Simulation summary

- IrO$_2$/o-Hf$_{0.5}$Zr$_{0.5}$O$_2$/IrO$_2$ stack in short circuit ((001)-oriented Pca2_1 film, O-terminated (100) electrodes), 8 cation planes thick, ordered alloy, rutile IrO2 strained to fit the film, abrupt single-domain model, polarization counted from cubic fluorite, with 1/2 O removed and 1/2 F added for each outermost cation at its top interface, polarized toward the top interface: r2SCAN+rVV10 (remark: not checked against measurements; an electrode reconstructed; the film became distorted at an interface; the reference film became distorted at an interface; includes any change in the interface's reconstruction) energy change from the stoichiometric interface (relative to O2 and F2 at 0 K, uncorrected) -0.95 eV per O replaced
- RuO$_2$/o-Hf$_{0.5}$Zr$_{0.5}$O$_2$/RuO$_2$ stack in short circuit ((001)-oriented Pca2_1 film, O-terminated (100) electrodes), 8 cation planes thick, ordered alloy, rutile RuO2 strained to fit the film, abrupt single-domain model, polarization counted from cubic fluorite, with 1/2 O removed and 1/2 F added for each outermost cation at its top interface, polarized away from the top interface: r2SCAN+rVV10 (remark: not checked against measurements; an energy is sensitive to spin; the reference film became distorted at an interface; includes any change in the interface's reconstruction) energy change from the stoichiometric interface (relative to O2 and F2 at 0 K, uncorrected) -1.93 eV per O replaced
- short-circuited W(110)/HfO$_2$(001)/W(110) capacitor with a polar Pca2_1 film, 8 cation planes thick, bcc W strained to fit the film, abrupt single-domain model, polarization counted from cubic fluorite, with 1/2 O removed and 1/2 N added for each outermost cation at its top interface, polarized away from the top interface: LDA on r2SCAN+rVV10 geometries (remark: not checked against measurements; includes any change in the interface's reconstruction) energy change from the stoichiometric interface (relative to O2 and N2 at 0 K, uncorrected) 1.98 eV per O replaced
- short-circuited Mo(110)/HfO$_2$(001)/Mo(110) capacitor with a polar Pca2_1 film, 8 cation planes, bcc Mo electrodes strained to the film, abrupt interfaces, single domain, P relative to cubic fluorite, top interface with 1/2 O removed and 1/2 N added per outermost cation, P pointing toward the top interface: PBEsol on r2SCAN+rVV10 geometries (remark: not checked against measurements; includes any change in the interface's reconstruction) energy change from the stoichiometric interface (relative to O2 and N2 at 0 K, uncorrected) 1.96 eV per O replaced